Simulation summary

Q: What does r2SCAN meta-GGA give for phosphorus substituting for oxygen in a sheet of Cl4OOsTl (1-in-4 replacement)?
A: The lattice constant a is 3.894 Å, the lattice constant b is 7.284 Å, the height between the outermost atoms is 3.292 Å, the mean distance from the doped site to its 2 nearest neighbours is 2.099 Å and the change in area per atom is 4.843 %.

Q: What does r2SCAN meta-GGA give for lithium substituting for aluminum in AlC2Ta3 (P63/mmc) (1-in-8 replacement)?
A: The lattice constant a is 3.096 Å, the lattice constant c is 19.15 Å, the mean distance from the doped site to its 12 nearest neighbours is 2.983 Å and the change in volume per atom is 0.295 %.

Task: estimate the r2SCAN meta-GGA result for zinc substituting for gold in L12 Au3Cu (1-in-24 replacement).
Answer: lattice constant a 4.004 Å, mean distance from the doped site to its 12 nearest neighbours 2.792 Å and change in volume per atom -0.630 %

Q: What does r2SCAN meta-GGA give for BGe5N8 (P1) (distant dopant pair)?
A: The lattice constant a is 5.792 Å, the lattice constant b is 7.964 Å, the lattice constant c is 8.007 Å and the shortest distance between the two B atoms is 4.446 Å.